Calculated properties

mBEEF predicts that a neutral Br vacancy in PdSe6Br2 (P-1) (27-atom cell, from the pure elements) (remark: doubtful: it includes the strain energy of another functional's geometry) has an energy of formation of 1.8 eV.
r2SCAN meta-GGA gives a neutral germanium-on-niobium antisite (Ge(Nb)) (site 2 of 4) in ordered TiNb4Ge1.5Si1.5 (P1) (32-atom cell, from the pure elements) an energy of formation of 2.1 eV.
PET-OMat-S (machine-learned potential) gives a neutral vacancy on the tellurium sublattice (V(Te)) (next to 4 Zn) in ordered Mg0.25Zn0.75Se0.25Te0.75 (Pmm2) (32-atom cell, from the pure elements) an energy of formation of 2.9 eV.
DFT-LDA gives a neutral strontium self-interstitial (Sr(i)) in AsRhSr (P63/mmc) (24-atom cell, from the pure elements) (remark: doubtful: it includes the strain energy of another functional's geometry) an energy of formation of 2.0 eV.
DFT-LDA gives a neutral rhodium-on-calcium antisite (Rh(Ca)) in Ca2RhZn3 (R-3m) (24-atom cell, from the pure elements) (remark: doubtful: it includes the strain energy of another functional's geometry) an energy of formation of 0.8 eV.
SevenNet-l3i5 (machine-learned potential) predicts that a neutral vacancy on the iridium sublattice (V(Ir)) (site 2 of 3) in Ge3InIr4Sr2 (P-4m2) (30-atom cell, from the pure elements) has an energy of formation of 0.9 eV.
HSE06 hybrid DFT predicts that a neutral vacancy on the copper sublattice (V(Cu)) in potassium copper fluoride (Pm-3m) (40-atom cell, from the pure elements) (remark: doubtful: it includes the strain energy of another functional's geometry) has an energy of formation of 1.5 eV.
HSE06 hybrid DFT predicts that a neutral H interstitial in BaAu2GaAl (I-4m2) (25-atom cell, from the pure elements) (remark: doubtful: it includes the strain energy of another functional's geometry) has an energy of formation of -0.2 eV.
DFT-LDA gives a neutral vacancy on the sulfur sublattice (V(S)) (site 3 of 4) in ordered Cd0.8Zn0.2S0.8Se0.2 (Cm) (30-atom cell, from the pure elements) (remark: doubtful: it includes the strain energy of another functional's geometry) an energy of formation of 3.4 eV.
DFT-LDA predicts that a neutral silicon-on-germanium antisite (Si(Ge)) (site 4 of 7) in ordered Si0.5Ge0.5 (P1) (28-atom cell, Si-rich) (remark: doubtful: it includes the strain energy of another functional's geometry) has an energy of formation of 0.1 eV.
MACE-MPA-0 (machine-learned potential) gives a neutral vacancy on the hydrogen sublattice (V(H)) in lithium hydroxide (P4/nmm) (24-atom cell, from the pure elements) (remark: doubtful: it includes the strain energy of another functional's geometry) an energy of formation of 3.3 eV.
DFT-LDA predicts that a neutral vacancy on the oxygen sublattice (V(O)) (next to 1 W) in hexagonal tungsten trioxide (P63/mcm) (24-atom cell, O-rich) (remark: doubtful: it includes the strain energy of another functional's geometry) has an energy of formation of 4.7 eV.
WC gives neutral interstitial lithium (Li(i)) in Cd4HgS6Zn (P3m1) (36-atom cell, from the pure elements) (remark: doubtful: it includes the strain energy of another functional's geometry) an energy of formation of -0.6 eV.
DFT (PBEsol) predicts that a neutral vacancy on the aluminum sublattice (V(Al)) (next to 8 Al, 2 Sc and 2 Ti) in Al6ScTi (P4/mmm) (32-atom cell, from the pure elements) has an energy of formation of 1.3 eV.
DFT (PBEsol) gives a neutral antimony self-interstitial (Sb(i)) in ordered AlP0.6Sb0.4 (Imm2) (50-atom cell, from the pure elements) an energy of formation of 3.4 eV.
r2SCAN+D3(BJ)-ATM predicts that a neutral vacancy on the rhodium sublattice (V(Rh)) in Ge2MgRh2Sr (P4mm) (24-atom cell, from the pure elements) (remark: doubtful: it includes the strain energy of another functional's geometry) has an energy of formation of 2.0 eV.
r2SCAN+D3(BJ)-ATM+SOC predicts that a neutral vacancy on the platinum sublattice (V(Pt)) in PtSi2Zr (P21/m) (32-atom cell, from the pure elements) (remark: doubtful: it includes the strain energy of another functional's geometry) has an energy of formation of 3.5 eV.
DFT (PBEsol) gives a neutral vacancy on the indium sublattice (V(In)) (site 6 of 7) in As3In7Sb4 (Cm) (42-atom cell, from the pure elements) an energy of formation of 1.8 eV.
HSE06 hybrid DFT predicts that a neutral vacancy on the aluminum sublattice (V(Al)) (11-fold site) in Al4CoIr2 (R-3m) (28-atom cell, from the pure elements) (remark: doubtful: it includes the strain energy of another functional's geometry) has an energy of formation of 3.9 eV.
DFT (PBEsol) predicts that a neutral O vacancy (site 2 of 4) in La3TiAl2O9 (Cmmm) (30-atom cell, from the pure elements) has an energy of formation of 5.9 eV.
DFT (PBEsol) gives a neutral O vacancy (next to 5 Mg and 1 Zn) in Mg6CdZnO8 (Cmmm) (32-atom cell, from the pure elements) an energy of formation of 6.0 eV.
r2SCAN+rVV10 gives a neutral Li interstitial in Cs2SrMnBr6 (P-3m1) (30-atom cell, from the pure elements) (remark: doubtful: it includes the strain energy of another functional's geometry) an energy of formation of 0.5 eV.
SevenNet-0 (machine-learned potential) gives a neutral tantalum-on-rhodium antisite (Ta(Rh)) (next to 4 Rh, 4 Ta and 4 Ti) in Rh3TaTi2 (P4/mmm) (24-atom cell, from the pure elements) an energy of formation of 1.2 eV.
r2SCAN+SOC gives a neutral tellurium-on-zinc antisite (Te(Zn)) (next to 1 Se and 3 Te) in ordered ZnSe0.5Te0.5 (R3m) (28-atom cell, from the pure elements) (remark: doubtful: it includes the strain energy of another functional's geometry) an energy of formation of 3.3 eV.